Calculated properties

compound & system & method & remark & pre-exponential factor k$_{0}$ of the rate coefficient at 300 °C [s⁻¹] \\
\hline
out-diffusion of F toward the Si/Ti-terminated C54 TiSi$_{2}$(131) surface & axes a < b < c, 1.4 F atoms/nm², from its most stable site 2.15 to 4.3 Å deep to that up to 2.15 Å deep & rev-vdW-DF2 & not checked against measurements; metastable, as a structure with a displaced host atom lies lower; only for the fall into a nearer minimum, so the whole way out may be far slower; the saddle leads to a state with a displaced host atom & 4.8e+12 \\